First-principles data

We ran PBEsol on r2SCAN+rVV10 geometries on a polar o-phase (Pca21) HfO2 (010) film with 6 layers of metal ions and vacuum on both sides (top and bottom surfaces each with 2 adsorbed HF per 26 Å² cell, polar direction c) (remark: not checked against measurements; sensitive to the arrangement of H) and found that its absolute difference in E_vac between the top and bottom surfaces is 0.00 eV.